Relaxed structures from a DFT study of MgZnO2 (Pmc21) with Nb on 6.25% of the Mg sites (1.3×10²¹ cm⁻³); ordered alloy, periodic array of neutral dopants, at the undoped r2SCAN lattice

They can include metastable forms, forms that only their symmetry keeps from distorting, and reference structures, such as a clean host or a free molecule. Many lattices were held, and may come from another functional.

A doped cell (15 Mg, 1 Nb, 32 O and 16 Zn atoms, net moment 2 μB), relaxed in r2SCAN on the undoped crystal's lattice:
64
Lattice="6.5291 5.614 5.1527 -6.5291 -5.614 5.1527 6.5291 -5.614 -5.1527" pbc="T T T"
Mg 3.268 -6.575 -2.58
Zn 4.814 -3.705 -2.51
Zn 8.247 -3.705 -2.508
O 6.531 -4.706 -2.155
O 3.244 -4.712 -1.953
Mg 6.529 -4.65 -0.096
Zn 1.656 -7.409 -0.038
Mg 0 -4.667 0.014
Mg 3.276 -4.666 0.017
Zn 1.692 -1.929 -0.036
Zn 4.904 -1.859 0.026
Zn 8.156 -1.859 0.023
Nb 0.001 -10.291 0.318
O 1.747 -9.305 0.605
O 0 -6.55 0.606
O 3.275 -6.525 0.614
O 1.641 -3.775 0.592
O 4.922 -3.76 0.568
O 8.136 -3.76 0.568
O 0 -1.066 0.642
O 3.252 -0.905 0.602
O 6.531 -0.903 0.605
O 9.807 -0.906 0.602
Mg 0 -6.571 2.58
Mg 3.272 -6.564 2.576
Zn -1.636 -3.756 2.578
Zn 1.639 -3.757 2.579
Zn 4.912 -3.752 2.573
Zn 8.145 -3.752 2.573
Mg 0 -1.047 2.636
Mg 3.261 -0.959 2.573
Mg 6.53 -0.951 2.569
Zn 4.917 1.857 2.58
Zn 8.14 1.859 2.582
O 4.9 -1.866 3.14
O 8.159 -1.867 3.143
O -1.637 -7.456 3.182
O 1.639 -7.455 3.18
O -3.278 -4.699 3.167
O 0.001 -4.701 3.174
O 3.279 -4.699 3.171
O -1.652 -1.88 3.186
O 1.653 -1.88 3.185
O 3.287 0.901 3.204
O 6.529 0.904 3.202
O 6.528 -4.699 3.304
Mg -3.197 -4.665 5.122
Mg 0.001 -4.656 5.141
Mg 3.198 -4.665 5.126
Zn 4.874 -1.795 5.112
Zn 4.839 3.685 5.115
Zn -1.629 -1.869 5.177
Zn 1.63 -1.868 5.176
Mg 3.255 0.948 5.173
O -1.61 -3.75 5.748
O 1.61 -3.749 5.749
O 0.001 -0.873 5.738
O 4.891 1.839 5.746
O 4.784 -3.689 5.755
O 3.255 -0.912 5.767
Mg 3.259 -0.952 7.728
Mg 0.001 -0.934 7.722
O -1.624 -1.861 8.299
O 1.625 -1.86 8.3
